DFT results

Calculations on a neutral Ti interstitial in Ba2ZrTiO6 in Fm-3m (40-atom cell, from the pure elements) with PET-OMat-S (machine-learned potential) yield a formation enthalpy of 4.81 eV.
Calculations on a neutral Hf-on-Ti antisite (site 2 of 3) in Hf2Ti3VN6 in Pm (24-atom cell, from the pure elements) with HSE06 (remark: doubtful: it includes the strain energy of another functional's geometry) yield a formation enthalpy of -0.02 eV.